Within LDA, B2 cesium bromide is found to have an isotropic shear modulus of 12.2 GPa, an isotropic Young's modulus of 30.7 GPa, an isotropic Poisson's ratio of 0.258, an elastic constant C11 of 36.8 GPa, an elastic constant C12 of 13.4 GPa and an elastic constant C13 of 13.4 GPa. In experiments on CsBr (Pm-3m), the shear modulus is 8.8 GPa (cubic, 293 K, polycrystal average from single-crystal data), the Young's modulus is 23 GPa (cubic, 293 K, polycrystal average from single-crystal data), the Poisson's ratio is 0.26 (cubic, 293 K, polycrystalline average calculated from single-crystal elastic data), the C11 is 30 GPa (single crystal, 298 K, adiabatic) and the C12 is 8.07 GPa (CsCl type, single crystal, 298 K, adiabatic).
PbF2 (Fm-3m) (on the r2SCAN structure) was studied in r2SCAN with spin-orbit coupling, by independent particles and with the shift to HSE06's gap, where its electronic permittivity equals 3.36. In the lab, it shows an electronic permittivity of 2.9 (fluorite, approximate value).